First-principles data

When a lanthanum–carbon defect pair (La_Al–C_O) in alpha-alumina (charge +1, spin 1/2, about C1 symmetry, nucleus: O with 4 Al at 1.83 to 1.97 Å, 2.6 Å from the atom with the most spin) is calculated with hybrid DFT (HSE06) (remark: this charge is never the stable one), the N_p↑ − N_p↓ in the atom's PAW sphere is 0.032 electrons.
When a silicon–magnesium defect pair (Si_B–Mg_B) in cubic boron nitride (charge +1, spin 1/2, about Cs symmetry, nucleus: N with 3 B at 1.53 to 1.54 Å and 1 Mg at 1.84 Å, with the most spin) is calculated with hybrid DFT (HSE06), the N_p↑ − N_p↓ in the atom's PAW sphere is 0.361 electrons.
When an yttrium–tin defect pair (Y_Hf–Sn_Hf) in monoclinic hafnium oxide in P21/c (charge +1, spin 1, about C1 symmetry, nucleus: O with 2 Hf at 2.11 to 2.20 Å and 1 Y at 2.25 Å, with the most spin) is calculated with hybrid DFT (HSE06), the N_p↑ − N_p↓ in the atom's PAW sphere is 0.633 electrons.
We ran hybrid DFT (HSE06) on a beryllium–aluminum defect pair (Be_Ga–Al_Ga) in wurtzite gallium nitride (charge 0, spin 1/2, about Cs symmetry, nucleus: N with 4 Ga at 1.95 Å, 2.99 Å from the atom with the most spin, mean of 2 alike) and found that its N_p↑ − N_p↓ in the atom's PAW sphere is 0.031 electrons.
We ran hybrid DFT (HSE06) on Ga on Zr's site in monoclinic ZrO2 in P21/c (charge +2, spin 3/2, about C1 symmetry, nucleus: O with 3 Zr at 2.18 to 2.24 Å, 2.62 Å from the atom with the most spin) (remark: a lower, rearranged state exists) and found that its N_p↑ − N_p↓ in the atom's PAW sphere is 0.656 electrons.